Calculations on an isolated neutral Ne–Ca atom pair (lowest electronic state found, head-on collision, by centre-of-mass energy) with scalar-relativistic r²SCAN (remark: not checked against measurements) yield a distance of closest approach at 1000 eV of 0.3901 Å and a distance of closest approach at 3000 eV of 0.2375 Å. With scalar-relativistic CCSD(T), we obtain for an isolated neutral Sr–Re atom pair (lowest electronic state found, head-on collision, by centre-of-mass energy) (remark: not checked against measurements) a distance of closest approach at 300 eV of 0.943 Å and a distance of closest approach at 1000 eV of 0.699 Å. With scalar-relativistic Hartree-Fock, we obtain for an isolated neutral Cu–Kr atom pair (lowest electronic state found, head-on collision, by centre-of-mass energy) (remark: not checked against measurements) a distance of closest approach at 1 eV of 2.370 Å, a distance of closest approach at 3 eV of 1.916 Å, a distance of closest approach at 10 eV of 1.577 Å, a distance of closest approach at 30 eV of 1.303 Å, a distance of closest approach at 100 eV of 1.022 Å and a distance of closest approach at 300 eV of 0.804 Å. With scalar-relativistic ωB97M-V, we obtain for an isolated neutral He–Si atom pair (lowest electronic state found, head-on collision, by centre-of-mass energy) (remark: not checked against measurements) a distance of closest approach at 1000 eV of 0.1648 Å and a distance of closest approach at 3000 eV of 0.0822 Å. Calculations on an isolated pair of neutral Co and Br atoms (lowest electronic state found, head-on collision, by centre-of-mass energy) with scalar-relativistic PBE0 (remark: not checked against measurements) yield a distance of closest approach at 1000 eV of 0.570 Å and a distance of closest approach at 3000 eV of 0.396 Å. With scalar-relativistic PBE0, we obtain for an isolated neutral Zr–La atom pair (lowest electronic state found, head-on collision, by centre-of-mass energy) (remark: not checked against measurements) a distance of closest approach at 1000 eV of 0.706 Å and a distance of closest approach at 3000 eV of 0.507 Å. Calculations on an isolated neutral Se–Cd atom pair (lowest electronic state found, head-on collision, by centre-of-mass energy) with scalar-relativistic PBE0 (remark: not checked against measurements) yield a distance of closest approach at 1 eV of 1.944 Å, a distance of closest approach at 3 eV of 1.829 Å, a distance of closest approach at 10 eV of 1.626 Å, a distance of closest approach at 30 eV of 1.394 Å, a distance of closest approach at 100 eV of 1.126 Å and a distance of closest approach at 300 eV of 0.898 Å. Calculations on an isolated neutral Mg–Br atom pair (lowest electronic state found, head-on collision, by centre-of-mass energy) with scalar-relativistic Hartree-Fock (remark: not checked against measurements) yield a distance of closest approach at 3000 eV of 0.3123 Å. With scalar-relativistic PBE0, we obtain for an isolated neutral Mn–Se atom pair (lowest electronic state found, head-on collision, by centre-of-mass energy) (remark: not checked against measurements) a distance of closest approach at 1000 eV of 0.552 Å and a distance of closest approach at 3000 eV of 0.3868 Å. With scalar-relativistic LDA, we obtain for an isolated neutral Ar–Pd atom pair (lowest electronic state found, head-on collision, by centre-of-mass energy) (remark: not checked against measurements) a distance of closest approach at 1000 eV of 0.570 Å and a distance of closest approach at 3000 eV of 0.3893 Å. With scalar-relativistic LDA, we obtain for an isolated pair of neutral Sr and Cs atoms (lowest electronic state found, head-on collision, by centre-of-mass energy) (remark: not checked against measurements) a distance of closest approach at 1000 eV of 0.703 Å and a distance of closest approach at 3000 eV of 0.4971 Å. With scalar-relativistic MP2, we obtain for an isolated neutral Mg–Fe atom pair (lowest electronic state found, head-on collision, by centre-of-mass energy) (remark: not checked against measurements) a distance of closest approach at 1 eV of 1.959 Å, a distance of closest approach at 3 eV of 1.728 Å, a distance of closest approach at 10 eV of 1.421 Å, a distance of closest approach at 100 eV of 0.876 Å, a distance of closest approach at 300 eV of 0.637 Å and a distance of closest approach at 1000 eV of 0.4264 Å. With scalar-relativistic PBE0, we obtain for an isolated neutral F–Se atom pair (lowest electronic state found, head-on collision, by centre-of-mass energy) (remark: not checked against measurements) a distance of closest approach at 1 eV of 1.355 Å, a distance of closest approach at 3 eV of 1.303 Å, a distance of closest approach at 10 eV of 1.192 Å, a distance of closest approach at 30 eV of 1.040 Å, a distance of closest approach at 100 eV of 0.840 Å and a distance of closest approach at 300 eV of 0.635 Å. With scalar-relativistic MP2, we obtain for an isolated neutral H–Sn atom pair (lowest electronic state found, head-on collision, by centre-of-mass energy) (remark: not checked against measurements) a distance of closest approach at 1 eV of 1.237 Å, a distance of closest approach at 3 eV of 1.152 Å, a distance of closest approach at 10 eV of 0.982 Å, a distance of closest approach at 30 eV of 0.766 Å, a distance of closest approach at 100 eV of 0.526 Å and a distance of closest approach at 300 eV of 0.3546 Å. Calculations on an isolated neutral Zr–Os atom pair (lowest electronic state found, head-on collision, by centre-of-mass energy) with scalar-relativistic Hartree-Fock (remark: not checked against measurements; lacks spin-orbit coupling, which matters here) yield a distance of closest approach at 1 eV of 1.972 Å, a distance of closest approach at 3 eV of 1.798 Å, a distance of closest approach at 10 eV of 1.585 Å, a distance of closest approach at 30 eV of 1.394 Å and a distance of closest approach at 100 eV of 1.164 Å. Calculations on an isolated neutral Mn–Os atom pair (lowest electronic state found, head-on collision, by centre-of-mass energy) with scalar-relativistic CCSD(T) (remark: not checked against measurements; lacks spin-orbit coupling, which matters here) yield a distance of closest approach at 1 eV of 1.821 Å, a distance of closest approach at 30 eV of 1.276 Å and a distance of closest approach at 100 eV of 1.056 Å.